Simulation summary

formula & space group & theory & result \\
\hline
wolfram (W) & Im$\bar{3}$m & DFT-r2SCAN & magnetic moment per atom 0.0 μ_B/atom \\
half-Heusler PbAuSc & - & r2SCANh & volume per atom 23 A^3/atom \\